First-principles data

CuV6O15 (#1); r2SCAN+U; density ρ 3.86 g cm⁻³; energy above the convex hull of competing phases 17 meV/atom; density of states at the Fermi energy 0.21 per eV per atom
sodium orthoborate (#14); diffusion Monte Carlo on cohesion (with LDA's fixed nodes, against r2SCAN); DMC correction to E_coh -0.05 eV atom⁻¹
lithium perchlorate (#62); r2SCAN; density ρ 2.50 g cm⁻³; energy above the convex hull of competing phases 64 meV/atom; cohesive energy 3.02 eV atom⁻¹ [measured: density 2.429 g/cm³]
BaAg2SiTe4 (#121); r2SCAN+rVV10; volume 31.5 A^3/atom
CaI4 (P-1); r2SCAN+rVV10; enthalpy of formation -1.07 eV atom⁻¹
TaMoO5 (#15); r2SCAN+U (remark: with a gain too small to trust); spin-spiral wavelength λ 22 Å; deviation from collinearity of the nearest mutually rotated spins in the spin spiral 58 deg; spin-spiral twist rate q 167 ° per nm
potassium beryllium phosphate (#33); r2SCAN; compression modulus 62 GPa
Cu2ZnSiTeSe3 (Cm); r2SCAN; net spin moment 0.00 μB per atom
KSbTeO6 (#74), element: K, temperature: 1000, vacancies: 4; PET-MAD, by classical dynamics; log10 of the K tracer diffusion coefficient (or its upper bound) at 1000 K with 4% K vacancies, from MD with a universal interatomic potential -7.39 cm²/s; base-10 logarithm of the potassium ion conductivity (or its upper limit) at 1000 K with 4% vacancies on the potassium sublattice from molecular dynamics using a universal machine-learning potential -3.12 S/cm; Arrhenius barrier E_act for K diffusion at a vacancy fraction of 4% on K sites, by MD with a universal ML force field 0.40 eV
Fe2MnGa (Immm), (010) surface; r2SCAN; surface energy σ 1.79 J/m²
Zn2TeSe (#160); r2SCAN; volume 25.6 A^3/atom
Mg2Co5B4 (#69); r2SCAN (remark: the magnetic order is undecided); maximum local magnetic moment 0.56 μB; Js 0.09 T; spin polarization ratio at the Fermi energy (absolute value) 56 %; magnetic energy difference ΔE = E_other − EFM (lowest-energy other order) 0.0 meV per magnetic atom
SrCoGe3 (#107); a learned potential, quasi-harmonic to first order, on a structure that the potential relaxed and DFT didn't; linear thermal expansion coefficient αc at room temperature calculated with a machine learning interatomic potential 10.0 10⁻⁶/K
Sr3Ir4Si4 (#217); r2SCAN; enthalpy of formation -0.87 eV atom⁻¹
SrP3 (#12); the RPA on formation and cohesion (on r2SCAN's orbitals); RPA atomization energy per atom 3.65 eV atom⁻¹; formation energy from exact exchange plus RPA correlation (EXX+RPA) -0.76 eV atom⁻¹
Zr5Te4 (I4/m); the RPA on formation and cohesion (on r2SCAN's orbitals) (remark: from hcp Zr); formation energy from exact exchange plus RPA correlation (EXX+RPA) -0.95 eV atom⁻¹
SnVO4 (#109); HSE06; computed band gap 2.58 eV
ScNbFe4 (#216); r2SCAN; enthalpy of formation -0.10 eV atom⁻¹
AgZnInSe3 (#8); HSE06+D3; computed smallest direct gap 1.02 eV; computed energy gap including spin-orbit interaction 1.00 eV; density ρ 5.76 g cm⁻³; energy above the convex hull of competing phases 17 meV/atom
WCo3 (#187); r2SCAN+DMFT at 600 K with a fixed double counting, paramagnetic; energy gap from paramagnetic DMFT 0.0 eV; largest DMFT instantaneous local moment m_inst along the spin quantisation axis 1.57 μB; largest persistent on-site moment along one axis in the paramagnetic DMFT solution 0.70 μB
IrVO5 (#62); r2SCAN+U; enthalpy of formation -1.52 eV atom⁻¹
(210) C15 Laves phase TaV2 surface; r2SCAN; workfunction 3.78 eV
Zn2Mo3O8 (#186); r2SCAN+U; enthalpy of formation -1.85 eV atom⁻¹
MgIn2N2 (#166); HSE06; computed band gap 1.05 eV
TiVH4 (#166); r2SCAN; computed band gap 0.00 eV
Cs3Mg2H7 (P21/m); r2SCAN; relative mass loss Δm/m0 for the first H2 release step 0.13 %
La2O (#123); r2SCAN; density ρ 7.05 g cm⁻³; energy above the convex hull of competing phases 40 meV/atom; cohesive energy 5.57 eV atom⁻¹; density of states at the Fermi energy 0.99 per eV per atom
TlSr2SbO6 (R-3), (11-20) surface; r2SCAN; surface energy σ 1.05 J/m²
HoTi2Ga4 (I4/mmm); r2SCAN; shear modulus of elasticity 63 GPa; Young's modulus E 157 GPa
SrCeH4 (#123); r2SCAN; relative mass loss Δm/m0 for the first H2 release step 0.87 %
Li4RuH5 (#87); r2SCAN; shear modulus of elasticity 38 GPa; Young's modulus E 92 GPa
MnFeGa (Pnma); r2SCAN; shear modulus of elasticity 70 GPa; Young's modulus E 177 GPa